Simulation summary

At the BEEF-vdW level, the (100) facet of ordered Zr<sub>0.5</sub>Ti<sub>1.5</sub>Ge (I4mm) (7.4 Å film) (remark: doubtful: it includes the strain energy of another functional's geometry) shows a surface energy of 2.04 J/m2. At the HSE03 level, the (11-20) surface of MgZr3Rh4 (R-3m) (6.8 Å film) (remark: doubtful: it includes the strain energy of another functional's geometry) shows a surface energy of 1.58 J/m2. According to r2SCAN, the (0001) surface of Cu3In (P63/mmc) (8.6 Å film) has a surface energy of 1.13 J/m2. At the r2SCAN level, the (001) facet of CuHf<sub>6</sub>Zn<sub>5</sub> (Immm) (20.7 Å film) shows a surface energy of 1.91 J/m2. At the MACE-MPA-0 (machine-learned potential) level, the (11-20) facet of Al<sub>4</sub>AsP<sub>2</sub>Sb (P3m1) (10.0 Å film) shows a surface energy of 0.54 J/m2. At the PBEsol level, the (101) surface of VCr4Al (P4/mmm) (10.9 Å film) shows a surface energy of 3.10 J/m2. According to PET-OMat-S (machine-learned potential), the (100) facet of PtSi<sub>2</sub>Zr<sub>2</sub> (P4/mbm) (9.5 Å film) has a surface energy of 1.83 J/m2. According to PBEsol, the (101) surface of WFe5Al4 (P4/mmm) (8.5 Å film) has a surface energy of 2.80 J/m2. According to HSE06, the (100) facet of BaFeP<sub>2</sub>Rh (I-4m2) (5.8 Å film) (remark: doubtful: it includes the strain energy of another functional's geometry) has a surface energy of 0.74 J/m2. According to HSE06, the (11-20) facet of ClHNiO (P6<sub>3</sub>mc) (5.0 Å film) has a surface energy of 0.44 J/m2. According to PET-MAD-S 1.6 (machine-learned potential), the (001) facet of AuGa<sub>5</sub>Ti<sub>6</sub> (Immm) (11.8 Å film) has a surface energy of 1.77 J/m2. According to PET-OMAD-S (machine-learned potential), the (10-10) surface of Nb4V2Mo3 (P-3m1) (7.8 Å film) has a surface energy of 2.78 J/m2. According to GAM, the (110) facet of AgCuHf<sub>2</sub> (P4mm) (9.4 Å film) (remark: doubtful: it includes the strain energy of another functional's geometry) has a surface energy of 1.95 J/m2. According to MACE-MPA-0 (machine-learned potential), the (10-10) facet of Ni<sub>2</sub>Sn (P6<sub>3</sub>/mmc) (11.0 Å film) has a surface energy of 1.44 J/m2. According to PET-OMAD-S (machine-learned potential), the (11-20) surface of Pt2Zn4AlSi (P-6m2) (4.2 Å film) has a surface energy of 1.35 J/m2. At the MS2 level, the (010) surface of GaAl2As3 (Pmn21) (12.1 Å film) (remark: doubtful: it includes the strain energy of another functional's geometry) shows a surface energy of 0.88 J/m2.